First-principles data

## reaction Ru(CH2CHCHCH2)(PhEt)* → Ru(cyclo[C(CH2CH2)CHCHCHCHCH])(CH2CHCHCH2)* + H* on Ru(10-15) precovered with 11.8 H per nm², 1.69 nm² cell, PhEt: ethylbenzene
harmonic transition-state theory on rev-vdW-DF2 results
remark: this method missed its lab check on clean surfaces' barriers; an adsorbate's ring lies on the surface, and has nearly left its metal; may be too fast, as any rise to the separated fragments isn't counted
log10 of the forward rate coefficient in s⁻¹ at 200 °C: 1.0
log10 of the forward rate coefficient in s⁻¹ at 300 °C: 2.9
log10 of the forward rate coefficient in s⁻¹ at 400 °C: 4.2

## elementary step Al(CH3CH(CH2)CH3)2* + NiCl2* → Al(CH3CH(CH2)CH3)2Cl* + NiCl* over NiAl(100) with Al termination
harmonic transition-state theory on optB88-vdW//rev-vdW-DF2 results
remark: the same calculation in rev-vdW-DF2 missed its lab check on barriers
log10 k_fwd (s⁻¹ per site, unit coverages) at 200 °C: 6.9
log10 k_fwd (s⁻¹ per site, unit coverages) at 300 °C: 7.9
log10 k_fwd (s⁻¹ per site, unit coverages) at 400 °C: 8.7
lg(k_rev/s⁻¹) at 300 °C, site-normalised, unit coverages: 7.4

## the reaction Al(EtCp)(CH3)* → Al(CH3)* + (EtCp)* on Al-terminated Ni2Al3(10-11)
harmonic transition-state theory on r²SCAN+rVV10//rev-vdW-DF2 results
remark: the same calculation in rev-vdW-DF2 missed its lab check on barriers; an adsorbate's ring lies on the surface, and has nearly left its metal
log10 of the forward rate coefficient in s⁻¹ at 200 °C: 10.3
log10 of the forward rate coefficient in s⁻¹ at 300 °C: 10.7
log10 of the forward rate coefficient in s⁻¹ at 400 °C: 11.0

## the reaction Hf(N(CH3)2)3* → Hf(N(CH3)2)2* + N(CH3)2* on Si-terminated HfSi(210) (axes b < c < a)
harmonic transition-state theory on rev-vdW-DF2 results
remark: this method missed its lab check on barriers; the saddle has no imaginary mode on a rigid slab
log10 of the forward rate coefficient in s⁻¹ at 200 °C: -0.5
log10 of the forward rate coefficient in s⁻¹ at 300 °C: 2.0
log10 of the forward rate coefficient in s⁻¹ at 400 °C: 3.8
lg(k_rev/s⁻¹) at 300 °C, site-normalised, unit coverages: 7.8

## SiH3N(CH3)2* → N(CH3)2* + SiH3* on Co/Si-terminated CoSi(100) with 13.7 Si/nm² preadsorbed, 1.17 nm² surface supercell
harmonic transition-state theory on rev-vdW-DF2 results
remark: this method missed its lab check on clean surfaces' barriers; may be too fast, as any rise to the separated fragments isn't counted
log10 of the forward rate coefficient in s⁻¹ at 200 °C: 8.1
log10 of the forward rate coefficient in s⁻¹ at 300 °C: 8.9
log10 of the forward rate coefficient in s⁻¹ at 400 °C: 9.4
log10 of the reactive sticking coefficient at 300 °C: -1.2

## the reaction MoCpN(CO)* → MoCpN* + CO* on Mo(110) precovered with 10.7 O per nm², 1.12 nm² cell
harmonic transition-state theory on r²SCAN+rVV10//rev-vdW-DF2 results
remark: the same calculation in rev-vdW-DF2 missed its lab check on clean surfaces' barriers; the layer rearranges into a higher form than its reference, and a lower one may exist; the layer has a lower arrangement that the search missed; the barrier may be far too high, as the path may not begin at the reactant's lowest pose
log10 of the forward rate coefficient in s⁻¹ at 200 °C: -4.2
log10 of the forward rate coefficient in s⁻¹ at 300 °C: -1.1
log10 of the forward rate coefficient in s⁻¹ at 400 °C: 1.0

## the reaction IrCl(CO)3* → Ir(CO)3* + Cl* on Ir(111) precovered with 5.8 CH3 per nm², 1.03 nm² cell
harmonic transition-state theory on r²SCAN+rVV10//rev-vdW-DF2 results
remark: the same calculation in rev-vdW-DF2 missed its lab check on clean surfaces' barriers; an adsorbed state may be short-lived; no saddle, as the path falls straight to the products; may be too fast, as any rise to the separated fragments isn't counted
log10 of the forward rate coefficient in s⁻¹ at 200 °C: 11.0
log10 of the forward rate coefficient in s⁻¹ at 300 °C: 11.3
log10 of the forward rate coefficient in s⁻¹ at 400 °C: 11.5

## reaction HfH(NH2)(Cp)* → Hf(NH2)(Cp)* + H* on Hf/N-terminated HfN(100)
harmonic transition-state theory on rev-vdW-DF2 results
remark: this method missed its lab check on barriers
log10 of the forward rate coefficient in s⁻¹ at 200 °C: 2.7
log10 of the forward rate coefficient in s⁻¹ at 300 °C: 4.5
log10 of the forward rate coefficient in s⁻¹ at 400 °C: 5.8
lg(k_rev/s⁻¹) at 300 °C, site-normalised, unit coverages: 9.3